Computed values

Calculations on ordered Na<sub>0.5</sub>Li<sub>0.5</sub>Se (P-6m2, hexagonal) with hybrid DFT (HSE06) (remark: doubtful) yield a calculated energy band gap of 0.56 eV.
Calculations on Ti<sub>6</sub>Zn<sub>2</sub>Al<sub>3</sub>In (I4mm, tetragonal) with DFT (r2SCAN) yield a calculated energy band gap of 0.00 eV.
With DFT (PBEsol), we obtain for NbTiGeSi<sub>3</sub> (C2, monoclinic) (on the lattice of HfTiGeSi3) a calculated energy band gap of 0.00 eV.
With SCAN, we obtain for AgCuAl<sub>2</sub> (I-4m2, tetragonal) a calculated energy band gap of 0.00 eV.